With PBEsol on r2SCAN geometries, we obtain for dissolved Ge in Ta2N (P-31m) (rich limits set by the pure elements or spontaneous vacancies, ignoring other compounds) (remark: the same calculation in r2SCAN missed its lab check) an activation energy for Ta-vacancy-mediated diffusion at equilibrium under Ta-rich conditions, referenced to the most stable site of 5.71 eV and a N-rich equilibrium activation enthalpy of diffusion via V_Ta, with its most stable site as the zero of energy of 4.04 eV.
With optB86b-vdW on r2SCAN geometries, we obtain for Rh dissolved in hexagonal NTa (No. 187) (rich limits set by the pure elements or spontaneous vacancies, ignoring other compounds) (remark: the same calculation in r2SCAN missed its lab check) an activation energy for Ta-vacancy-mediated diffusion at equilibrium under Ta-rich conditions, referenced to the most stable site of 6.40 eV, a Ta-rich equilibrium activation enthalpy of diffusion via V_N, with its most stable site as the zero of energy of 8.39 eV, a N-rich equilibrium activation enthalpy of diffusion via V_Ta, with its most stable site as the zero of energy of 3.73 eV and an activation energy for N-vacancy-mediated diffusion at equilibrium under N-rich conditions, referenced to the most stable site of 16.39 eV.